DFT results

Within transition-state theory with Eckart tunneling on ωB97M-V//ωB97X-D3(BJ), the HfI3 + HI abstraction channel of the gas-phase H + HfI4 reaction (remark: not checked against measurements; a lower saddle may exist; part of the path wasn't followed, so the barrier may be higher; strong spin-orbit coupling is left out) is found to have a log10 of the per-collision reaction probability at 100 °C in the high-pressure limit of -6.5, a log10 of the per-collision reaction probability at 200 °C in the high-pressure limit of -5.2, a log10 of the per-collision reaction probability at 300 °C in the high-pressure limit of -4.4 and a log10 of the per-collision reaction probability at 400 °C in the high-pressure limit of -3.9. Within transition-state theory with Eckart tunneling on ωB97M-V//ωB97X-D3(BJ), the gas-phase protolysis Ni(tmeda)Cl2 + HCOOH → Ni(tmeda)(HCOO)Cl + HCl (tmeda: tetramethylethylenediamine) (remark: this method missed its lab check on rates) is found to have a log10 of the per-collision reaction probability at 100 °C in the high-pressure limit of -7.1, a log10 of the per-collision reaction probability at 200 °C in the high-pressure limit of -6.9, a log10 of the per-collision reaction probability at 300 °C in the high-pressure limit of -6.7 and a log10 of the per-collision reaction probability at 400 °C in the high-pressure limit of -6.6. The reaction Mo(C6H6)2 → C12H11Mo* + H* (by C-H scission) at a full inhibitor layer of butanethiol (bound by BuSH → C4H9S* + ½ H2; 5.9 per nm²), less one molecule per cell, on bare Mo(110) (1.54 nm² cell, gas at 10 Pa) was studied in transition-state theory on optB88-vdW//r²SCAN+rVV10 (remark: not checked against measurements; a spectator ligand has slipped on or left its metal; a structure isn't fully relaxed; with estimated vibrations), where its log10 of the reactive sticking probability at 250 °C equals -27.9. Within transition-state theory on HSE06-D3(BJ)//r²SCAN+rVV10, the reaction O-H* + Hf(NMe2)4 → O-Hf(NMe2)3* + HNMe2 (Hf(NMe2)4 = tetrakis(dimethylamido)hafnium) on methylated amorphous SiO2 (a model of SiOCH), with 2.8 Si-CH3 and 1.4 OH per nm² (1.45 nm² cell, gas at 10 Pa) (remark: r2SCAN+rVV10 missed its lab check on sticking probabilities; an upper limit; no saddle was found; one patch of a glass that a learned potential made; the slab may have a lower form) is found to have a log10 of the reactive sticking probability at 250 °C of 0.0.